Computed values

compound & case & functional & remark & result \\
\hline
low-density amorphous InGaZnO4 (4.75 g/cm³) & O atom (bonded to 1 In, 1 Ga and 1 Zn at 1.80 to 2.10 Å), pristine, quenched model 2 & r2SCAN & such values missed their lab check; a learned potential made the glass & ¹⁷O quadrupole coupling constant (C_Q) 3.44 MHz; ηQ 0.89 \\
In-Ga-O in the amorphous phase (In:Ga at. ratio 1:2) & O atom (bonded to 1 In and 2 Ga at 1.83 to 2.13 Å), pristine, quenched model 2 & HSE06 on r²SCAN geometries & such values missed their lab check; a learned potential made the glass & ¹⁷O quadrupole coupling constant (C_Q) 4.86 MHz \\
In-Ga-O in the amorphous phase (In:Ga at. ratio 1:1) & O atom (bonded to 4 In; 2.68 Å from the defect) at interstitial H (charge -1; as H on metal; nearest metals Ga at 1.6 Å, In at 1.8 Å, Ga at 3.3 Å, In at 3.3 Å and In at 3.5 Å) & LAK on r²SCAN geometries & such values missed their lab check; a learned potential made the glass; usually not the lowest form at this charge; includes a lasting rearrangement of the glass & ¹⁷O quadrupole coupling constant (C_Q) -1.97 MHz \\
a-In–Ga–Zn–O with cation ratio In:Ga:Zn = 2:1:3 & O atom (bonded to 1 In and 3 Zn at 1.97 to 2.18 Å), pristine, quenched model 1 & r²SCAN with semicore states & such values missed their lab check; a learned potential made the glass & ¹⁷O quadrupole coupling constant (C_Q) -2.16 MHz \\